DFT results

At the r2SCAN meta-GGA level, Mn substituting for Ta in Ta2V3Ni (space group R-3m) (1 in 8) (remark: doubtful: it includes the strain energy of another functional's geometry) shows a substitution energy of 0.8 eV.
According to HSE06 hybrid DFT, Al substituting for Cr in MgCoCrS4 (space group Imma) (1 in 4) (remark: doubtful: it includes the strain energy of another functional's geometry) has a substitution energy of -0.5 eV.
At the r2SCAN meta-GGA level, silicon at the arsenic position (next to 1 As) in orthorhombic indium aluminum arsenide InAlAs2 (space group Amm2, no. 38) (substitution level 1/18) (remark: doubtful: it includes the strain energy of another functional's geometry) shows a substitution energy of 0.4 eV.
At the DFT-LDA level, In substituting for Mg in MgRhPdZn (space group F-43m) (1 in 8) (remark: doubtful) shows a substitution energy of 0.2 eV.